Computed values

## a-In-Ga-O (cation ratio In:Ga = 1:1), In atom (neighbours O at 2.12, 2.14, 2.22, 2.26, 2.29 and 2.40 Å; nearest metal In at 3.08 Å; 4.91 Å from the defect) at an O vacancy (charge +1; the missing O was bonded to 1 In and 2 Ga; nearest metals Ga at 1.7 Å, Ga at 1.8 Å, In at 2.5 Å, In at 3.5 Å and In at 3.8 Å)
HSE06 on r²SCAN geometries results
remark: not checked against measurements; a learned potential made the glass; this method's Ga and In couplings were 30 to 70% too small in two measured radicals; the isotropic part lacks core polarization; this form is never the stable one in HSE06
isotropic hyperfine constant A_iso of ¹¹⁵In: 136 MHz
¹¹⁵In A-tensor principal value (smallest by absolute value): 134 MHz
principal value of A(¹¹⁵In) with the second-largest magnitude: 134 MHz
largest-magnitude principal value of the ¹¹⁵In hyperfine tensor: 141 MHz

## rhombohedral CaSi2 in No. 166, Cl substituting for Si in an off-center position, Si (6c), 1NN: Si, 2.43 Å
r2SCAN results
remark: it's magnetic in only some functionals; its electronic state is unsure
relaxation volume in a 192-site supercell: 16.4 Å^3
minimum interatomic distance between the defect atom and Ca: 2.63 angstrom
displacement of the Cl defect atom from its site center: 0.90 angstrom
Bader charge of the Cl defect atom: -0.84 e

## gas-phase reaction Al(CH3CH(CH2)CH3)2F → AlH(CH3CH(CH2)CH3)F + CH3C(CH2)CH3
optB88-vdW//PBE0-D3(BJ) results
remark: the same calculation in ωB97M-V missed its lab check
ΔrH(298 K): 94.8 kJ/mol

## CH3N adsorbed on the Ni/Si-terminated NiSi(111) surface
optB88-vdW//rev-vdW-DF2 results
remark: the same calculation in rev-vdW-DF2 missed its lab check
formation energy (gas-phase references: CH4, NH3, H2): 0.03 eV